Formula & Space group & System & Functional & Remark & Result & measured \\
\hline
GeSe2 & I-42d, no. 122 & Bi_Ge defect, substituted fraction x = 1/16 & r2SCAN & - & computed largest Eg near the Fermi energy 1.104 eV; computed electronic gap between occupied and empty levels 0.256 eV & undoped GeSe2 (amorphous): optical gap = 2.1 eV (298 K) \\
NaBiZr2O6 & C2/m, no. 12 & V_O^× defect (3-fold site), 30-atom supercell & HISS & - & computed largest Eg near the Fermi energy 2.733 eV; computed electronic gap between occupied and empty levels 2.733 eV & - \\
YMnGeO5 & P-1 & Al substituting for Ge, 1 in 4 & PBEsol & doubtful & computed largest Eg near the Fermi energy 0.457 eV & - \\
CsAgAu2Se2 & C2/m, no. 12 & V_Ag^× defect, 36-atom supercell & PBEsol & - & computed largest Eg near the Fermi energy 1.397 eV; computed electronic gap between occupied and empty levels 0.000 eV & - \\